At the r²SCAN+U level, the (101̄) surface plane of Mg5 Ni1 O6 (space group C2/m, no. 12) (terminated by Mg5 Ni1 O6 over Mg5 Ni1 O6, from the bulk band edges) shows an EA of 0.81 eV. According to HSE06, the (110) surface of Cu2FeSnSe4 (space group I-42m) (ending in Se over 2 Cu, from the bulk band edges) has an EA of 4.88 eV. According to HSE06, the (100) surface plane of Bi3 In1 Mo2 O12 (space group C2/c, no. 15) (terminated by O over O and Mo, from the bulk band edges) has an EA of 3.69 eV. At the HSE06 level, the (001) surface plane of Mg2 P2 Se6 (space group C2/m, no. 12) (terminated by 3 Se over P, from the bulk band edges) shows an EA of 3.64 eV.